At the r²SCAN level, PrCo2P2(1 0 3) (I4/mmm) (Co-terminated, with P beneath) shows an outward relaxation of surface Co atoms relative to the slab center of -0.26 angstrom.

According to r²SCAN, a MoSi2-type Hf$_2$Cu(101) slab (I4/mmm, No. 139) (terminated by half a layer of Cu, with Hf beneath) has an outward relaxation of surface Cu atoms relative to the slab center of -0.16 angstrom.

According to r²SCAN, an orthorhombic indium(III) tungstate(100) slab (O-terminated, with O and WO beneath) has an outward relaxation of surface O atoms relative to the slab center of -0.19 angstrom.

According to r²SCAN, a B31 manganese monophosphide(001) slab (P-terminated, with Mn beneath) has an outward relaxation of surface P atoms relative to the slab center of 0.21 angstrom.

At the r²SCAN level, the (110) surface of Co8RhS8 (Fm-3m) (ending in half a plane of Co4S4 over Co4RhS4) shows an outward relaxation of surface Co atoms relative to the slab center of -0.04 angstrom and an outward relaxation of surface S atoms relative to the slab center of 0.04 angstrom.

At the r²SCAN level, a Sr(BF$_4$)$_3$(10-11) slab (P6$_3$/m, No. 176) (terminated by half a layer of F, with F (out of BF), F (out of BF), B (out of BF), F, B (out of BF), half a layer of F and 3 F beneath) (remark: The work function lies outside the usual range, so it may be wrong) shows an outward relaxation of surface F atoms relative to the slab center of -0.52 angstrom.

At the r²SCAN level, the (112) surface of Fe-Co-Al compound Fe$_2$CoAl (Immm, No. 71) (Fe$_2$CoAl-terminated, with Fe$_2$CoAl beneath) shows an outward relaxation of surface Fe atoms relative to the slab center of -0.04 angstrom, an outward relaxation of surface Co atoms relative to the slab center of -0.08 angstrom and an outward relaxation of surface Al atoms relative to the slab center of 0.07 angstrom.

At the r2SCAN+rVV10 level, the (10-11) surface of silver antimony ditelluride (AgSbTe$_2$) (R-3m, No. 166) (terminated by half a layer of Sb, with Te beneath) shows an outward relaxation of surface Sb atoms relative to the slab center of -0.24 angstrom.

At the r²SCAN level, the (100) surface of palladium germanide Pd$_8$Ge (I4/mmm, No. 139) (terminated by half a layer of Pd$_2$Ge, with 3 Pd beneath) shows an outward relaxation of surface Pd atoms relative to the slab center of -0.09 angstrom and an outward relaxation of surface Ge atoms relative to the slab center of -0.38 angstrom.

At the r2SCAN+rVV10 level, the (001) surface of La2BiN (P4/nmm) (ending in La over Bi) shows an outward relaxation of surface La atoms relative to the slab center of -0.05 angstrom.

At the r2SCAN+rVV10 level, the (10-10) surface of lanthanum palladium antimonide La$_2$PdSb$_2$ (P6$_3$mc, No. 186) (terminated by Sb (out of La$_2$Sb), with 2 La (out of La$_2$Sb) and Pd$_2$Sb$_2$ beneath) shows an outward relaxation of surface Sb atoms relative to the slab center of -0.08 angstrom.

According to r²SCAN, a B27 titanium monosilicide(001) slab (Ti-terminated, with Si beneath) has an outward relaxation of surface Ti atoms relative to the slab center of -0.16 angstrom.

According to r²SCAN, a CaFe2O4-type strontium indium oxide(101) slab (terminated by O (out of InO), with O, In (out of InO) and Sr beneath) has an outward relaxation of surface O atoms relative to the slab center of -0.19 angstrom.

At the r²SCAN level, the (100) surface of cobalt diphosphide (CoP$_2$) (P2$_1$/c, No. 14) (P-terminated, with Co beneath) shows an outward relaxation of surface P atoms relative to the slab center of -0.16 angstrom.

According to r²SCAN, the (101) surface of europium aluminum phosphide Eu$_3$Al$_2$P$_4$ (C2/c, No. 15) (Al-terminated, with P beneath) has an outward relaxation of surface Al atoms relative to the slab center of -0.66 angstrom.

At the r2SCAN+rVV10 level, a Sn$_2$GeF$_8$(20-1) slab (C2/m, No. 12) (F-terminated, with F and 2 F beneath) shows an outward relaxation of surface F atoms relative to the slab center of -0.15 angstrom.